{"compound": "orthorhombic silver thioarsenate (Ag3AsS4)", "space_group": "Pmn2_1", "system": "(100) surface plane, 3.9 Å film", "method": "HISS", "calculated band gap [eV]": 3.21}
{"compound": "stannite-type Cu2ZnGeTe4", "system": "vanadium-for-Zn substitution, 1 in 5", "method": "PBEsol", "remark": "doubtful", "substitutional energy [eV]": 1.30}
{"compound": "monoclinic Zn2SSe", "space_group": "Cm", "system": "neutral Zn-site vacancy (VZn) (site 2 of 6), 24-atom cell", "method": "WC", "remark": "doubtful", "total spin magnetic moment of the cell [μB]": 0.312, "largest atomic spin magnetic moment [μB]": 0.078}
{"compound": "(10-11) trigonal La6AuAg2 surface", "space_group": "P-3m1", "system": "8.5 Å film", "method": "MS1", "WF [eV]": 2.53}
{"compound": "monoclinic ThBrCl", "space_group": "P2_1/m", "system": "I-for-Br substitution (IBr), 1 in 8", "method": "rMS-RPBEl", "near-Fermi-level density of states (DOS, window half-width ≈ 0.4 eV) [states/eV per atom]": 0.454}
{"compound": "HgZn3Se4", "space_group": "Pmn21", "method": "HSE06", "a-axis lattice constant [angstrom]": 8.213, "unit-cell parameter b [angstrom]": 7.107, "unit-cell edge length c [angstrom]": 6.741}
{"compound": "orthorhombic diiron phosphide (Fe2P)", "space_group": "Pnma", "system": "(001) surface plane, 12.9 Å film", "method": "PBEsol", "surface formation energy [J/m2]": 2.43}
{"compound": "Ga8TeSe5S2", "space_group": "Pm", "system": "neutral Te interstitial, 32-atom cell, from the pure elements", "method": "r2SCAN+D3(BJ)-ATM", "remark": "doubtful: it includes the strain energy of another functional's geometry", "E_form [eV]": 2.13}